Compound, Symmetry, Method, Result
tetragonal Rh7IrAl8, "P4/mmm, tetragonal", DFT (r2SCAN), shear modulus 115 GPa; Young's modulus 293 GPa
rhombohedral Fe2ScMoO6, "R3, rhombohedral", r2SCAN+U, calculated band gap 1.74 eV
ilmenite silver antimonate, "R-3, rhombohedral", r2SCAN+rVV10, net magnetic moment 0.00 μB/atom
Rh3F4, Cmmm, DFT (r2SCAN), density 6.86 g/cm³; energy above competing phases 322 meV/atom; cohesive energy 3.89 eV/atom; states at Fermi level 0.54 per eV per atom
monoclinic ZnTaN2, "P21/m, monoclinic", DFT (r2SCAN), volume 13.0 Å³/atom
YPtB, Pbca, DFT (r2SCAN), net magnetic moment 0.00 μB/atom
cubic Mg9N2Te6, "I-43m, cubic", r2SCAN+rVV10, volume 24.9 Å³/atom
orthorhombic AuNbSbTe4, "Cmcm, orthorhombic", r2SCAN+rVV10, calculated band gap 0.00 eV